Within DFT (LDA), the (001) surface of PtPS in P213 (11.6 Å film) (remark: doubtful: it includes the strain energy of another functional's geometry) is found to have a surface energy per unit area of 0.62 J m⁻².
the FrCrSe<sub>2</sub>(11-20) surface in R-3m, #166 (t<sub>film</sub> = 7.7 Å) was studied in LAK, where its conduction band minimum below the vacuum level equals 2.76 eV.
Within DFT-HSE06, BeZnGe<sub>2</sub>As<sub>4</sub> in I-42m, #121 is found to have a calculated E<sub>g</sub> of 0.47 eV.
The (101) surface of TiAu2 in I4/mmm (9.5 Å film) was studied in r2SCAN+D3(BJ)-ATM, where its work function equals 4.88 eV.
the SrScPt<sub>2</sub>Zn(100) surface in I-4m2, #119 (t<sub>film</sub> = 8.3 Å) was studied in DFT-HSE06, where its density of states within about 0.2 eV of the Fermi energy equals 0.324 states/eV per atom.
Within DFT-HSE06, Ti<sub>2</sub>PtCuAl<sub>2</sub> in P-6m2, #187 (remark: doubtful: it includes the strain energy of another functional's geometry) is found to have a ΔE<sub>f</sub> of -0.65 eV atom⁻¹.
A manganese dopant on a bismuth site (site 2 of 3) in Bi<sub>2</sub>Te in P-3m1, #164 (1-in-24 replacement) was studied in DFT (LDA) (remark: doubtful: the moment doesn't fit the electron count, so bands are partly filled on this k-mesh), where its total magnetic moment per cell equals 4.665 Bohr magnetons and its largest atomic spin magnetic moment equals 4.602 Bohr magnetons.
Fe<sub>2</sub>NiGa in F-43m, #216 was studied in DFT-HSE06, where its calculated E<sub>g</sub> equals 0.00 eV.
InAlPSb in P3m1, #156 was studied in DFT-PBEsol, where its bulk modulus K equals 56 GPa.
Within vdW-DF2, the TaRh<sub>2</sub>(001) surface in Cmcm, #63 (t<sub>film</sub> = 9.7 Å) is found to have a work function of 4.97 eV.
Within rev-vdW-DF2, neutral niobium on the aluminum site in Hf<sub>2</sub>NbAl in P4/mmm, #123 (32 atoms per supercell) is found to have a density of states within about 0.4 eV of the Fermi energy of 0.998 states/eV per atom.
Within PET-MAD-S 1.6 (machine-learned potential), neutral zinc on the tellurium site (site 3 of 3) in Cd<sub>7</sub>ZnSe<sub>5</sub>Te<sub>3</sub> in Pm, #6 (32-atom supercell, referenced to the pure elements) is found to have a formation energy E<sub>f</sub> of 3.24 eV.
Within DFT-r2SCAN, Ti substituting for V in VNi2Ga in Fm-3m (1 in 8) is found to have a density of states within about 0.4 eV of the Fermi energy of 0.850 states/eV per atom.
Ag<sub>4</sub>TeSe<sub>5</sub> in I4/m, #87 was studied in PET-OMat-S (machine-learned potential), where its volume per atom equals 22.4 Å3/atom.
LuTaO4 in C2/m was studied in HSEsol+SOC, where its calculated E<sub>g</sub> equals 5.41 eV.
Within DFT-r2SCAN, a carbon dopant on a sulfur site in Cu<sub>2</sub>ZnSnS<sub>4</sub> (CZTS) in I-4, #82 (1-in-16 replacement) is found to have a cell parameter a of 5.379 Å, a unit cell dimension c of 10.68 Å, a doped-site bond distance d<sub>avg</sub>, averaged over the 4 nearest neighbours of 1.983 Å and a ΔV/V (per-atom volumes) of -2.570 %.